Simulation summary

Within transition-state theory on r²SCAN+rVV10, the reaction N-H* + N-Ti(OiPr)3* → (N)2Ti(OiPr)2* + iPrOH (later ligand exchange; following N-H* + Ti(OiPr)4 → N-Ti(OiPr)3* + iPrOH; the grafted Ti is bonded to one NH of the surface) on β-Si₃N₄(0001) with respective NH₂ and NH surface densities of 6.0 and 6.0 nm⁻² (slab area 1.50 nm² per cell) (remark: this method missed its lab check on barriers; may be largely strain; the products lie above the transition state) is found to have a decimal log of the per-second rate constant for surmounting the reaction barrier at 100 °C of -2.1, a decimal log of the per-second rate constant for surmounting the reaction barrier at 200 °C of 0.9, a decimal log of the per-second rate constant for surmounting the reaction barrier at 300 °C of 2.8 and a decimal log of the per-second rate constant for surmounting the reaction barrier at 400 °C of 4.2. Within transition-state theory on RPBE//r²SCAN+rVV10, the reaction PH2C(CH3)3(g) → PHC(CH3)3* + H* (dissociative adsorption) at facing atoms of two dimer rows (bare Si and bare Si) on unpassivated, adsorbate-free Si(001) surface, 2×1 (periodic surface cell, 2.36 nm²) (remark: r2SCAN+rVV10 missed its lab check on barriers; a state with two lone dangling bonds may have a lower, spin-polarized form) is found to have a log₁₀ of the first-order rate constant for reaction from the adsorbed state, in s⁻¹, at 400 °C of 9.6, a log₁₀ of the first-order rate constant for reaction from the adsorbed state, in s⁻¹, at 600 °C of 10.4, a log₁₀ of the first-order rate constant for reaction from the adsorbed state, in s⁻¹, at 800 °C of 10.9 and a log₁₀ of the first-order rate constant for reaction from the adsorbed state, in s⁻¹, at 1000 °C of 11.3. Within transition-state theory on HSE06-D3(BJ)//r²SCAN+rVV10, the reaction O-H* + Si2Cl6 → O-Si(SiCl3)Cl2* + HCl (first ligand exchange; SiCl3 = trichlorosilyl) on AlN(10-10), outermost Al atoms each bonded to one OH, outermost N atoms each bonded to one H (periodic surface cell, 0.93 nm²) (remark: r2SCAN+rVV10 missed its lab check on barriers; a barrierless path may exist; a lower path may exist) is found to have a log₁₀ of the first-order rate constant for reaction from the adsorbed state, in s⁻¹, at 300 °C of 8.0 and a log₁₀ of the first-order rate constant for reaction from the adsorbed state, in s⁻¹, at 400 °C of 8.5. The reaction F* + H* → HF(g) (recombinative desorption) at two neighbouring top atoms (Ge-F and Sn-H) on otherwise hydrogen-covered germanium (111) surface (periodic surface cell, 1.25 nm²) was studied in transition-state theory on rev-vdW-DF2//r²SCAN+rVV10 (remark: r2SCAN+rVV10 missed its lab check on barriers), where its log10 of k in 1/s for the activated step at a temperature of 300 °C equals 2.3, its log10 of k in 1/s for the activated step at a temperature of 400 °C equals 3.9 and its log10 of k in 1/s for the activated step at a temperature of 500 °C equals 5.1. The reaction O-SnBr3* + NH3 → O-SnBr2(NH2)* + HBr (co-reactant's ligand exchange; following O-H* + SnBr4 → O-SnBr3* + HBr; the grafted Sn is bonded to one O of the surface) on α-cristobalite SiO2(101) with 4.9 single silanols per nm² (1.63 nm² cell) was studied in transition-state theory on HSE06-D3(BJ)//r²SCAN+rVV10 with a CCSD(T) cluster correction (remark: r2SCAN+rVV10 missed its lab check on barriers; the products lie above the transition state), where its log10 of the first-order rate constant in s⁻¹ for barrier crossing from the adsorbed state at 400 °C equals 2.2. The reaction O-H* + PCl3 → O-PCl2* + HCl (first ligand exchange) on α-Al₂O₃(0001) hydroxylated to 15.3 bridging OH/nm² (slab area 1.37 nm² per cell) was studied in transition-state theory on rev-vdW-DF2//r²SCAN+rVV10 (remark: r2SCAN+rVV10 missed its lab check on barriers), where its log10 of the first-order rate constant in s⁻¹ for barrier crossing from the adsorbed state at 300 °C equals 8.1 and its log10 of the first-order rate constant in s⁻¹ for barrier crossing from the adsorbed state at 400 °C equals 8.8. The reaction F* + H* → HF(g) (recombinative desorption) at facing atoms of two dimer rows (Si-F and Ge-H) on otherwise H-covered Si(001)-2×1 (2.36 nm² cell) was studied in transition-state theory on HSE06-D3(BJ)//r²SCAN+rVV10 (remark: r2SCAN+rVV10 missed its lab check on barriers; a state with two lone dangling bonds may have a lower, spin-polarized form), where its decimal log of the per-second rate constant for surmounting the reaction barrier at 400 °C equals -8.6, its decimal log of the per-second rate constant for surmounting the reaction barrier at 600 °C equals -3.6, its decimal log of the per-second rate constant for surmounting the reaction barrier at 800 °C equals -0.4 and its decimal log of the per-second rate constant for surmounting the reaction barrier at 1000 °C equals 1.8. Within transition-state theory on RPBE//r²SCAN+rVV10, the reaction O-H* + Sn(OMe)4 → O-Sn(OMe)3* + MeOH (first ligand exchange) on OH-functionalized amorphous InGaZnO₄ (6.9 groups/nm²) (slab area 1.16 nm² per cell) (remark: r2SCAN+rVV10 missed its lab check on barriers; one patch of a glass that a learned potential made) is found to have a log10 of the first-order rate constant in s⁻¹ for barrier crossing from the adsorbed state at 100 °C of 3.6, a log10 of the first-order rate constant in s⁻¹ for barrier crossing from the adsorbed state at 200 °C of 5.2, a log10 of the first-order rate constant in s⁻¹ for barrier crossing from the adsorbed state at 300 °C of 6.2 and a log10 of the first-order rate constant in s⁻¹ for barrier crossing from the adsorbed state at 400 °C of 6.9. Within transition-state theory on r²SCAN+rVV10, the reaction (O)2InMe* + H2O → (O)2In(OH)* + CH4 (co-reactant's ligand exchange; following O-H* + InMe3 → O-InMe2* + CH4 and then O-H* + O-InMe2* → (O)2InMe* + CH4; the grafted In is bonded to three O of the surface) on hydroxylated bixbyite In2O3(111), with 3.4 bridging OH per nm² (1.78 nm² cell) (remark: this method missed its lab check on barriers; the barrier may be largely the molecule's release from another site) is found to have a log₁₀ of the first-order rate constant for reaction from the adsorbed state, in s⁻¹, at 400 °C of 0.5. Within transition-state theory on HSE06-D3(BJ)//r²SCAN+rVV10, the reaction SiH3* + H* → SiH2* + H2(g) (elimination from an adsorbed fragment; the group's H leaves with the other site's H) at the two atoms of one dimer (Si-SiH3 and Si-H) on otherwise H-covered 3C-SiC(001)-2×1 (1.52 nm² cell) (remark: not checked against measurements) is found to have a log10 of k in 1/s for the activated step at a temperature of 1100 °C of 2.5, a log10 of k in 1/s for the activated step at a temperature of 1350 °C of 4.2 and a log10 of k in 1/s for the activated step at a temperature of 1600 °C of 5.4. The reaction O-H* + O-ZnEt* → (O)2Zn* + C2H6 (later ligand exchange; following O-H* + ZnEt2 → O-ZnEt* + C2H6; the grafted Zn is bonded to one O and one OH of the surface) on hydroxylated rutile SnO₂ (110) surface with terminal and bridging OH densities of 4.7 and 4.7 nm⁻² respectively (periodic surface cell, 1.29 nm²) was studied in transition-state theory on r²SCAN+rVV10 (remark: this method missed its lab check on barriers; sensitive to the slab's thickness), where its log10 of k in 1/s for the activated step at a temperature of 100 °C equals 3.8, its log10 of k in 1/s for the activated step at a temperature of 200 °C equals 5.6, its log10 of k in 1/s for the activated step at a temperature of 300 °C equals 6.8 and its log10 of k in 1/s for the activated step at a temperature of 400 °C equals 7.6. Within transition-state theory on RPBE//r²SCAN+rVV10, the etch step *TaF + *F → TaF2(g) (the Ta is an adatom, and takes F from the terrace) on Ta(110) bearing 0.8 terrace F per nm² (1.23 nm^2 surface supercell) (remark: not checked against measurements; a higher saddle may lie on the way; its electronic state is in doubt; the products lie above the transition state) is found to have a log10 of the rate constant of the barrier-crossing step at 25 °C, with k in s⁻¹ of 1.5, a log10 of the rate constant of the barrier-crossing step at 250 °C, with k in s⁻¹ of 6.1 and a log10 of the rate constant of the barrier-crossing step at 600 °C, with k in s⁻¹ of 8.5.